* the reaction 1/2 [RhCl(CO)2]2(g) + 1/6 (CH3)2NNH2(g) → Rh(s) + 1/3 HCN(g) + 2 CO(g) + HCl(g): CCSD(T) with measured sublimation enthalpies reaction enthalpy at 298 K 1.18 eV
* reaction TiF4(g) + 5/2 [AlI3]2(g) + 7/2 H2(g) → TiAl(s) + 4 AlFI2(g) + 7 HI(g): ωB97M-V with measured sublimation enthalpies and rev-vdW-DF2's formation energy of the solid (remark: this method missed its lab check) reaction enthalpy at 298 K 8.17 eV